| formula | symmetry | method | density [g/cm³] | energy above competing phases [meV/atom] | cohesive energy [eV/atom] | states at Fermi level [per eV per atom] |
|---|---|---|---|---|---|---|
| YRhGe | Pnma | r²SCAN | 7.83 | -31 | 5.53 | 0.40 |
| VMnFe4Si2 | R-3m | r²SCAN | 7.40 | 41 | 4.76 | 0.33 |